First-principles data

With r2SCAN+rVV10, we obtain for MoS2Se2Ti (P3m1, #156) (using the WMoS2Se2 cell parameters) a density of states within about 0.2 eV of the Fermi level of 0.160 states/eV per atom.